Calculations on a Si dangling bond with three Si back-bonds in the near-interface region of Si(001) covered by HfO2 (0.7 Å into the Si from interface 2, the lower (001) face of Si against HfO2, total charge 0, reaction: Si-Cl + H2O → Si-OH + HCl) with r²SCAN+rVV10 (remark: one path at one site in one model; an end point may not be fully relaxed; the path dips below its end; not checked against measurements) yield a final-state energy minus the summed energies of the separate neutral passivated site and gas-phase H2O molecule of -0.29 eV.